First-principles data

At the binary-encounter-Bethe (BEB) theory on Hartree-Fock orbitals with an ωB97M-V threshold level, gaseous SiCl2(OH)2 (name: dichlorodihydroxysilane) (remark: not checked against measurements) shows a total electron impact ionisation cross-section at 12 eV of 0.0307 Å², a total electron impact ionisation cross-section at 15 eV of 0.760 Å², a total electron impact ionisation cross-section at 20 eV of 3.11 Å², a total electron impact ionisation cross-section at 30 eV of 6.87 Å², a total electron impact ionisation cross-section at 50 eV of 10.3 Å² and a total electron impact ionisation cross-section at 70 eV of 11.2 Å².
At the binary-encounter-Bethe (BEB) theory on Hartree-Fock orbitals with an ωB97M-V threshold level, gaseous InBr3(SMe2) (name: tribromo(dimethyl sulfide)indium) (remark: not checked against measurements) shows a total electron impact ionisation cross-section at 12 eV of 1.32 Å², a total electron impact ionisation cross-section at 15 eV of 4.90 Å², a total electron impact ionisation cross-section at 20 eV of 10.7 Å², a total electron impact ionisation cross-section at 30 eV of 18.0 Å², a total electron impact ionisation cross-section at 50 eV of 23.5 Å² and a total electron impact ionisation cross-section at 70 eV of 24.3 Å².
According to binary-encounter-Bethe (BEB) theory on Hartree-Fock orbitals with an ωB97M-V threshold, gaseous AlCl3(NMe3) (name: trichloro(trimethylamine)aluminium) (remark: not checked against measurements) has a total electron impact ionisation cross-section at 12 eV of 0.164 Å², a total electron impact ionisation cross-section at 15 eV of 2.17 Å², a total electron impact ionisation cross-section at 20 eV of 6.97 Å², a total electron impact ionisation cross-section at 30 eV of 14.0 Å², a total electron impact ionisation cross-section at 50 eV of 20.0 Å² and a total electron impact ionisation cross-section at 70 eV of 21.2 Å².
At the binary-encounter-Bethe (BEB) theory on Hartree-Fock orbitals with an ωB97M-V threshold level, gaseous TaF5(NHMe2) (name: (dimethylamine)pentafluorotantalum) (remark: not checked against measurements; Hartree-Fock's electronic state may differ from DFT's) shows a total electron impact ionisation cross-section at 12 eV of 0.0113 Å², a total electron impact ionisation cross-section at 15 eV of 0.235 Å², a total electron impact ionisation cross-section at 20 eV of 1.82 Å², a total electron impact ionisation cross-section at 30 eV of 6.53 Å², a total electron impact ionisation cross-section at 50 eV of 11.6 Å² and a total electron impact ionisation cross-section at 70 eV of 13.7 Å².
According to binary-encounter-Bethe (BEB) theory on Hartree-Fock orbitals with an ωB97M-V threshold, gaseous PtCl2(CO) (name: carbonyldichloroplatinum) (remark: not checked against measurements; Hartree-Fock's electronic state may differ from DFT's) has a total electron impact ionisation cross-section at 12 eV of 0.282 Å², a total electron impact ionisation cross-section at 15 eV of 1.60 Å², a total electron impact ionisation cross-section at 20 eV of 4.40 Å², a total electron impact ionisation cross-section at 30 eV of 8.64 Å², a total electron impact ionisation cross-section at 50 eV of 12.4 Å² and a total electron impact ionisation cross-section at 70 eV of 13.3 Å².
At the binary-encounter-Bethe (BEB) theory on Hartree-Fock orbitals with an ωB97M-V threshold level, gaseous Zr(OH)4 (name: tetrahydroxozirconium) (remark: not checked against measurements; Hartree-Fock's electronic state may differ from DFT's) shows a total electron impact ionisation cross-section at 12 eV of 0.193 Å², a total electron impact ionisation cross-section at 15 eV of 1.13 Å², a total electron impact ionisation cross-section at 20 eV of 3.30 Å², a total electron impact ionisation cross-section at 30 eV of 6.74 Å², a total electron impact ionisation cross-section at 50 eV of 9.98 Å² and a total electron impact ionisation cross-section at 70 eV of 11.2 Å².
At the binary-encounter-Bethe (BEB) theory on Hartree-Fock orbitals with an ωB97M-V threshold level, gaseous SiF2Br2 (name: dibromodifluorosilane) (remark: not checked against measurements) shows a total electron impact ionisation cross-section at 12 eV of 0.0807 Å², a total electron impact ionisation cross-section at 15 eV of 1.20 Å², a total electron impact ionisation cross-section at 20 eV of 3.49 Å², a total electron impact ionisation cross-section at 30 eV of 7.03 Å², a total electron impact ionisation cross-section at 50 eV of 10.1 Å² and a total electron impact ionisation cross-section at 70 eV of 10.8 Å².
At the binary-encounter-Bethe (BEB) theory on Hartree-Fock orbitals with an ωB97M-V threshold level, gaseous [InH3]2 (name: indium trihydride dimer) (remark: not checked against measurements) shows a total electron impact ionisation cross-section at 12 eV of 0.295 Å², a total electron impact ionisation cross-section at 15 eV of 1.84 Å², a total electron impact ionisation cross-section at 20 eV of 4.23 Å², a total electron impact ionisation cross-section at 30 eV of 7.14 Å², a total electron impact ionisation cross-section at 50 eV of 9.62 Å² and a total electron impact ionisation cross-section at 70 eV of 10.1 Å².
At the binary-encounter-Bethe (BEB) theory on Hartree-Fock orbitals with an ωB97M-V threshold level, gaseous MgFCl (name: chlorofluoromagnesium) (remark: not checked against measurements) shows a total electron impact ionisation cross-section at 12 eV of 0.0272 Å², a total electron impact ionisation cross-section at 15 eV of 0.795 Å², a total electron impact ionisation cross-section at 20 eV of 2.38 Å², a total electron impact ionisation cross-section at 30 eV of 4.44 Å², a total electron impact ionisation cross-section at 50 eV of 6.08 Å² and a total electron impact ionisation cross-section at 70 eV of 6.44 Å².
According to binary-encounter-Bethe (BEB) theory on Hartree-Fock orbitals with an ωB97M-V threshold, gaseous TaCpCl4 (name: tetrachloro(cyclopentadienyl)tantalum) (remark: not checked against measurements; Hartree-Fock's electronic state may differ from DFT's) has a total electron impact ionisation cross-section at 12 eV of 0.730 Å², a total electron impact ionisation cross-section at 15 eV of 3.45 Å², a total electron impact ionisation cross-section at 20 eV of 9.39 Å², a total electron impact ionisation cross-section at 30 eV of 17.7 Å², a total electron impact ionisation cross-section at 50 eV of 24.5 Å² and a total electron impact ionisation cross-section at 70 eV of 25.9 Å².
According to binary-encounter-Bethe (BEB) theory on Hartree-Fock orbitals with an ωB97M-V threshold, gaseous ScCl3(PH3) (name: trichloro(phosphine)scandium) (remark: not checked against measurements; Hartree-Fock's electronic state may differ from DFT's) has a total electron impact ionisation cross-section at 12 eV of 0.112 Å², a total electron impact ionisation cross-section at 15 eV of 2.16 Å², a total electron impact ionisation cross-section at 20 eV of 6.46 Å², a total electron impact ionisation cross-section at 30 eV of 11.9 Å², a total electron impact ionisation cross-section at 50 eV of 16.0 Å² and a total electron impact ionisation cross-section at 70 eV of 16.7 Å².
At the binary-encounter-Bethe (BEB) theory on Hartree-Fock orbitals with an ωB97M-V threshold level, gaseous GeCl3(NSi2H6) (name: trichloro(disilylamino)germane) (remark: not checked against measurements) shows a total electron impact ionisation cross-section at 12 eV of 0.242 Å², a total electron impact ionisation cross-section at 15 eV of 1.94 Å², a total electron impact ionisation cross-section at 20 eV of 7.03 Å², a total electron impact ionisation cross-section at 30 eV of 14.2 Å², a total electron impact ionisation cross-section at 50 eV of 19.8 Å² and a total electron impact ionisation cross-section at 70 eV of 20.7 Å².
At the binary-encounter-Bethe (BEB) theory on Hartree-Fock orbitals with an ωB97M-V threshold level, gaseous triazole (name: 1,2,4-triazole) (remark: not checked against measurements) shows a total electron impact ionisation cross-section at 12 eV of 0.234 Å², a total electron impact ionisation cross-section at 15 eV of 1.02 Å², a total electron impact ionisation cross-section at 20 eV of 2.57 Å², a total electron impact ionisation cross-section at 30 eV of 5.26 Å², a total electron impact ionisation cross-section at 50 eV of 7.89 Å² and a total electron impact ionisation cross-section at 70 eV of 8.69 Å².
At the binary-encounter-Bethe (BEB) theory on Hartree-Fock orbitals with an ωB97M-V threshold level, gaseous NH2Cl (name: chloroamine) (remark: not checked against measurements) shows a total electron impact ionisation cross-section at 12 eV of 0.190 Å², a total electron impact ionisation cross-section at 15 eV of 0.787 Å², a total electron impact ionisation cross-section at 20 eV of 2.02 Å², a total electron impact ionisation cross-section at 30 eV of 3.85 Å², a total electron impact ionisation cross-section at 50 eV of 5.43 Å² and a total electron impact ionisation cross-section at 70 eV of 5.79 Å².
At the binary-encounter-Bethe (BEB) theory on Hartree-Fock orbitals with an ωB97M-V threshold level, gaseous NbEtF4 (name: ethyltetrafluoroniobium) (remark: not checked against measurements; Hartree-Fock's electronic state may differ from DFT's) shows a total electron impact ionisation cross-section at 12 eV of 0.121 Å², a total electron impact ionisation cross-section at 15 eV of 0.440 Å², a total electron impact ionisation cross-section at 20 eV of 1.91 Å², a total electron impact ionisation cross-section at 30 eV of 5.74 Å², a total electron impact ionisation cross-section at 50 eV of 9.70 Å² and a total electron impact ionisation cross-section at 70 eV of 11.3 Å².
At the binary-encounter-Bethe (BEB) theory on Hartree-Fock orbitals with an ωB97M-V threshold level, gaseous Al(nBu)Cl2 (name: butyldichloroaluminium) (remark: not checked against measurements) shows a total electron impact ionisation cross-section at 12 eV of 0.248 Å², a total electron impact ionisation cross-section at 15 eV of 1.94 Å², a total electron impact ionisation cross-section at 20 eV of 6.40 Å², a total electron impact ionisation cross-section at 30 eV of 12.7 Å², a total electron impact ionisation cross-section at 50 eV of 17.9 Å² and a total electron impact ionisation cross-section at 70 eV of 18.9 Å².
At the binary-encounter-Bethe (BEB) theory on Hartree-Fock orbitals with an ωB97M-V threshold level, gaseous TiOBr2 (name: dibromooxotitanium) (remark: not checked against measurements; Hartree-Fock's electronic state may differ from DFT's) shows a total electron impact ionisation cross-section at 12 eV of 0.134 Å², a total electron impact ionisation cross-section at 15 eV of 1.75 Å², a total electron impact ionisation cross-section at 20 eV of 4.82 Å², a total electron impact ionisation cross-section at 30 eV of 8.49 Å², a total electron impact ionisation cross-section at 50 eV of 11.2 Å² and a total electron impact ionisation cross-section at 70 eV of 11.7 Å².
At the binary-encounter-Bethe (BEB) theory on Hartree-Fock orbitals with an ωB97M-V threshold level, gaseous SnOCl2 (name: dichlorooxotin) (remark: not checked against measurements) shows a total electron impact ionisation cross-section at 12 eV of 0.164 Å², a total electron impact ionisation cross-section at 15 eV of 1.03 Å², a total electron impact ionisation cross-section at 20 eV of 3.59 Å², a total electron impact ionisation cross-section at 30 eV of 7.08 Å², a total electron impact ionisation cross-section at 50 eV of 9.96 Å² and a total electron impact ionisation cross-section at 70 eV of 10.6 Å².
According to binary-encounter-Bethe (BEB) theory on Hartree-Fock orbitals with an ωB97M-V threshold, gaseous Si(GeH3)Cl3 (name: trichloro(germyl)silane) (remark: not checked against measurements) has a total electron impact ionisation cross-section at 12 eV of 0.236 Å², a total electron impact ionisation cross-section at 15 eV of 1.72 Å², a total electron impact ionisation cross-section at 20 eV of 5.74 Å², a total electron impact ionisation cross-section at 30 eV of 11.2 Å², a total electron impact ionisation cross-section at 50 eV of 15.2 Å² and a total electron impact ionisation cross-section at 70 eV of 15.8 Å².
According to binary-encounter-Bethe (BEB) theory on Hartree-Fock orbitals with an ωB97M-V threshold, gaseous ZrF4(py) (name: tetrafluoro(pyridine)zirconium) (remark: not checked against measurements; Hartree-Fock's electronic state may differ from DFT's) has a total electron impact ionisation cross-section at 12 eV of 0.197 Å², a total electron impact ionisation cross-section at 15 eV of 0.904 Å², a total electron impact ionisation cross-section at 20 eV of 3.34 Å², a total electron impact ionisation cross-section at 30 eV of 8.78 Å², a total electron impact ionisation cross-section at 50 eV of 14.5 Å² and a total electron impact ionisation cross-section at 70 eV of 16.6 Å².
According to binary-encounter-Bethe (BEB) theory on Hartree-Fock orbitals with an ωB97M-V threshold, gaseous RuFCl (name: chlorofluororuthenium) (remark: not checked against measurements; Hartree-Fock's electronic state may differ from DFT's) has a total electron impact ionisation cross-section at 12 eV of 0.0719 Å², a total electron impact ionisation cross-section at 15 eV of 0.845 Å², a total electron impact ionisation cross-section at 20 eV of 2.62 Å², a total electron impact ionisation cross-section at 30 eV of 5.25 Å², a total electron impact ionisation cross-section at 50 eV of 7.55 Å² and a total electron impact ionisation cross-section at 70 eV of 8.20 Å².
At the binary-encounter-Bethe (BEB) theory on Hartree-Fock orbitals with an ωB97M-V threshold level, gaseous GeMe2Br2 (name: dibromodimethylgermane) (remark: not checked against measurements) shows a total electron impact ionisation cross-section at 12 eV of 0.768 Å², a total electron impact ionisation cross-section at 15 eV of 3.01 Å², a total electron impact ionisation cross-section at 20 eV of 7.12 Å², a total electron impact ionisation cross-section at 30 eV of 12.5 Å², a total electron impact ionisation cross-section at 50 eV of 16.4 Å² and a total electron impact ionisation cross-section at 70 eV of 16.8 Å².
According to binary-encounter-Bethe (BEB) theory on Hartree-Fock orbitals with an ωB97M-V threshold, gaseous SeO2Br (name: bromodioxoselenium) (remark: not checked against measurements; its ionization threshold is unsure) has a total electron impact ionisation cross-section at 12 eV of 0.0557 Å², a total electron impact ionisation cross-section at 15 eV of 0.833 Å², a total electron impact ionisation cross-section at 20 eV of 2.65 Å², a total electron impact ionisation cross-section at 30 eV of 5.49 Å², a total electron impact ionisation cross-section at 50 eV of 8.06 Å² and a total electron impact ionisation cross-section at 70 eV of 8.78 Å².
According to binary-encounter-Bethe (BEB) theory on Hartree-Fock orbitals with an ωB97M-V threshold, gaseous CF3 (name: trifluoromethyl radical) (remark: not checked against measurements) has a total electron impact ionisation cross-section at 12 eV of 0.0319 Å², a total electron impact ionisation cross-section at 15 eV of 0.127 Å², a total electron impact ionisation cross-section at 20 eV of 0.329 Å², a total electron impact ionisation cross-section at 30 eV of 1.49 Å², a total electron impact ionisation cross-section at 50 eV of 3.07 Å² and a total electron impact ionisation cross-section at 70 eV of 3.84 Å².